DFT results

formula, symmetry, method, film's extinction coefficient k at 365 nm, film's refractive index n at 365 nm
Co7 Mn2 Tb3, R-3m, "r2SCAN, with independent particles", 2.79, 2.27
Cu2 Hg1 Nd2, P4/mbm, "r2SCAN, with independent particles", 2.60, 2.43
chalcopyrite CuAlTe2, -, "r2SCAN+rVV10 with the gap of HSE06, with independent particles", 1.14, 3.63
NaCl-type ZrAs, -, "r2SCAN, with independent particles", 1.86, 2.69
Ba1 Bi1 Sb1, P2_1/m, "r2SCAN, with independent particles", 2.26, 2.42
Sc3 Se1 Te3, I4_132, "r2SCAN+rVV10, with independent particles", 1.48, 2.88
ordered Hf0.5Zr2.5N2, C2/m, "r2SCAN, with independent particles", 2.23, 1.99
Nb1 Pt2, Immm, "r2SCAN, with independent particles", 3.52, 3.51
MgVO3, Cmcm, "r2SCAN+U with the gap of HSE06, with independent particles", 0.00, 1.87
Fe2 Gd1 Ge2, I4/mmm, "r2SCAN, with independent particles", 1.95, 2.70
Ba2 N1, R-3m, "r2SCAN, with independent particles", 1.51, 1.89
Bi1 Co1 O6 Te1, P-31c, "r2SCAN with the gap of HSE06, with independent particles", 0.05, 2.56